Calculated properties

crystal, symmetry, method, calculated band gap [eV]
C4H4AlI3N2, P-1, HSEsol+SOC, 3.0